Calculated properties

the aqueous cleavage of the Zr-O bond of Zr(OH)3-OSi(OH)3 (a cluster model of a silicate of Zr) by HF with H3O⁺, 3 further explicit waters, etchant at 1 mol/L, its parts already together, a path on which the metal first binds the new group
functional: B3LYP-D4/C-PCM
remark: this method missed its lab check; the metal has fewer neighbors than in many solids, so may react far more easily than its film; the metal may hold too few waters; ωB97M-V's barriers on metals are below measured ones; forms with a further bridge, which can be much lower, were left out
Gibbs free energy rise ΔG (25 °C, between the two barrier-defining points of ωB97M-V): 69.2 kJ mol⁻¹

the aqueous cleavage of the Ge-Se bond of GeH2(OH)-SeGeH3 (a cluster model of GeSe) by water, 3 further explicit waters, in pure water, direct path with no adduct
functional: B3LYP-D4/C-PCM
remark: this method missed its lab check
Gibbs free energy rise ΔG (25 °C, between the two barrier-defining points of ωB97M-V): 81.9 kJ mol⁻¹

water attack on the SiN_x model cluster Si(NH$_2$)$_3$-NH$_2$ in the aqueous phase with rupture of the Si–N bond, associative mechanism, in pure water, 6 extra water molecules treated explicitly
functional: B3LYP-D4/C-PCM
remark: this method missed its lab check; ωB97M-V's Si-N barriers are far below those from measured etch rates
Gibbs free energy rise ΔG (25 °C, between the two barrier-defining points of ωB97M-V): 65.9 kJ mol⁻¹

the aqueous cleavage of the Si-Si bond of Si(SiH3)(OH)2-SiH3 (a cluster model of silicon) by HF2⁻, 6 further explicit waters, etchant at 1 mol/L, associative path
functional: B3LYP-D4/C-PCM
remark: this method missed its lab check
Gibbs free energy rise ΔG (25 °C, between the two barrier-defining points of ωB97M-V): 66.1 kJ mol⁻¹

the aqueous cleavage of the Ti-O bond of Ti(OSiH3)2(OH)-OSiH3 (a cluster model of a silicate of Ti) by HF with H3O⁺, 3 further explicit waters, etchant at 1 mol/L, its parts already together, a path on which the metal first binds the new group
functional: B3LYP-D4/C-PCM
remark: this method missed its lab check; the metal has fewer neighbors than in many solids, so may react far more easily than its film; the metal may hold too few waters; ωB97M-V's barriers on metals are below measured ones; forms with a further bridge, which can be much lower, were left out
Gibbs free energy rise ΔG (25 °C, between the two barrier-defining points of ωB97M-V): 21.0 kJ mol⁻¹

the aqueous cleavage of the Si-O bond of Si(OH)2F-OSi(OH)3 (a cluster model of SiO2) by water, 1 further explicit water, in pure water, associative path
functional: B3LYP-D4/C-PCM
remark: this method missed its lab check
Gibbs free energy rise ΔG (25 °C, between the two barrier-defining points of ωB97M-V): 80.9 kJ mol⁻¹

aqueous-phase Si-O bond scission by H$_3$PO$_4$ in the SiGe oxide model cluster SiF$_3$-OGe(OH)$_3$, 3 added explicit waters, c(etchant) = 1 mol/L, along the associative path
functional: B3LYP-D4/C-PCM
remark: this method missed its lab check
Gibbs free energy rise ΔG (25 °C, between the two barrier-defining points of ωB97M-V): 42.4 kJ mol⁻¹

aqueous cleavage of the Si-O bond of Si((CH2)3NH2)(OH)2-OSiH3 (a cluster model of a low-k film or a silane's monolayer) by acid hydrolysis with H3O⁺, 3 added explicit waters, c(etchant) = 1 mol/L, along the associative path
functional: B3LYP-D4/C-PCM
remark: this method missed its lab check
Gibbs free energy rise ΔG (25 °C, between the two barrier-defining points of ωB97M-V): 108.0 kJ mol⁻¹

Ge-O bond breaking by H$_3$PO$_4$(aq) in SiGe modeled as a GeH(SiH$_3$)$_2$-OH cluster, 3 added explicit waters, c(etchant) = 1 mol/L, along the associative path
functional: B3LYP-D4/C-PCM
remark: this method missed its lab check
Gibbs free energy rise ΔG (25 °C, between the two barrier-defining points of ωB97M-V): 42.2 kJ mol⁻¹

Si(NH$_2$)$_3$-NH$_2$ + H$_3$PO$_4$ reaction in water (Si–N bond breaking, silicon nitride cluster model), 6 added explicit waters, c(etchant) = 1 mol/L, along the associative path
functional: B3LYP-D4/C-PCM
remark: this method missed its lab check; ωB97M-V's Si-N barriers are far below those from measured etch rates
Gibbs free energy rise ΔG (25 °C, between the two barrier-defining points of ωB97M-V): 36.0 kJ mol⁻¹

aqueous oxidation of the Si-H bond of Si(OSiH$_3$)$_2$(SiH$_3$)-H (a cluster model of silicon's native oxide) by ClO⁻, stepwise oxidation mechanism, 3 additional explicit waters, etchant concentration 1 mol/L
functional: B3LYP-D4/C-PCM
remark: this method missed its lab check; only the oxidant's O transfer was searched, and its Cl transfer may be much faster
Gibbs free energy rise ΔG (25 °C, between the two barrier-defining points of ωB97M-V): 60.0 kJ mol⁻¹

HF-induced splitting of Ga(OH)$_2$(H$_2$O)-NHGa(OH)$_2$(H$_2$O) (GaN model cluster) at its Ga–N bond with H$_3$O⁺ as co-reactant under aqueous conditions, 3 more waters included explicitly, 1 mol dm⁻³ etchant with its components already associated, metal first takes up the new ligand
functional: B3LYP-D4/C-PCM
remark: this method missed its lab check; rough, as its top isn't a saddle; the metal has fewer neighbors than in many solids, so may react far more easily than its film; the metal may hold too few waters; ωB97M-V's barriers on metals are below measured ones; forms with a further bridge, which can be much lower, were left out
Gibbs free energy rise ΔG (25 °C, between the two barrier-defining points of ωB97M-V): 67.6 kJ mol⁻¹

Si–Si bond-breaking reaction between water and Si(OH)$_3$-Si(SiH$_3$)$_2$GeH$_3$ (a cluster representing SiGe) under aqueous conditions, associative mechanism, in pure water, 3 extra water molecules treated explicitly
functional: B3LYP-D4/C-PCM
remark: this method missed its lab check
Gibbs free energy rise ΔG (25 °C, between the two barrier-defining points of ωB97M-V): 75.4 kJ mol⁻¹

cleavage of the Si-N bond in Si(NH$_2$)$_2$(OH)-NHSiH$_3$ (a Si3N4 model cluster) by aqueous F⁻, without additional explicit water molecules, etchant 1 mol L⁻¹, associative route
functional: B3LYP-D4/C-PCM
remark: this method missed its lab check; with so few waters the barrier may be far off; ωB97M-V's Si-N barriers are far below those from measured etch rates
Gibbs free energy rise ΔG (25 °C, between the two barrier-defining points of ωB97M-V): 69.4 kJ mol⁻¹

the aqueous cleavage of the Si-Br bond of Si(SiH3)3-Br (a cluster model of silicon after a halogen's etch) by acid hydrolysis with H3O⁺, 4 further explicit waters, etchant at 1 mol/L, associative path
functional: B3LYP-D4/C-PCM
remark: this method missed its lab check; rough, as its top isn't a saddle; probably too high, as the hydronium must stay beside the bond
Gibbs free energy rise ΔG (25 °C, between the two barrier-defining points of ωB97M-V): 58.7 kJ mol⁻¹

scission by HF(aq) with HCl(aq) of the Si–N bond in the Si(NH$_2$)F$_2$-NHSiH$_3$ cluster model of SiN_x, 3 more waters included explicitly, 1 mol dm⁻³ etchant with its components already associated, proceeds associatively
functional: B3LYP-D4/C-PCM
remark: this method missed its lab check; probably overstates the barrier, as another protonated group would leave first; ωB97M-V's Si-N barriers are far below those from measured etch rates
Gibbs free energy rise ΔG (25 °C, between the two barrier-defining points of ωB97M-V): 57.5 kJ mol⁻¹